Calculated properties

Task: estimate the r2SCAN+rVV10 result for a free-standing (001) film of 3 cation layers cut from polar orthorhombic (Pca21) ZrO2 (polar axis c, with 2 H2O taken up on each face and 1 × (H⁺ taken off on the positive face and H⁺ added on the negative face) per 27 Å² cell) (remark: not checked against measurements).
Answer: mid-film polar off-centering as a proportion of bulk, measured along the bulk off-centering direction 106 %, in-plane polar displacement of cations relative to anions at the film centre (magnitude) 0.038 Å and polar cation shift u_⊥ w.r.t. anions (film center, toward the + face) 0.307 Å

Q: What does r2SCAN+rVV10 give for a substrate-free HfO2 film with a thickness of 8 cation layers, cut parallel to the (011) plane of the polar Pca21 crystal (polar axis c, with 1 × (O replaced by N on the positive face and H⁺ added on the negative face) per 37 Å² cell) (remark: not checked against measurements)?
A: The mid-film polar off-centering as a proportion of bulk, measured along the bulk off-centering direction is 103 %, the in-plane polar displacement of cations relative to anions at the film centre (magnitude) is 0.209 Å and the polar cation shift u_⊥ w.r.t. anions (film center, toward the + face) is 0.209 Å.

Q: What does r2SCAN+rVV10 give for a free-standing (100) film of 2 cation layers cut from polar orthorhombic (Pca21) Hf0.5Zr0.5O2 (polar axis c, Hf and Zr in alternate planes, with 2 H2O taken up on each face per 26 Å² cell) (remark: not checked against measurements)?
A: The mid-film polar off-centering as a proportion of bulk, measured along the bulk off-centering direction is 99 %, the in-plane polar displacement of cations relative to anions at the film centre (magnitude) is 0.286 Å and the polar cation shift u_⊥ w.r.t. anions (film center, toward the + face) is 0.005 Å.